Simulation summary

ZrNiGe (space group P63mc), (10-10) surface, 7.1 Å film by hybrid DFT (HSE06) → theoretical VBM–CBM gap 0.00 eV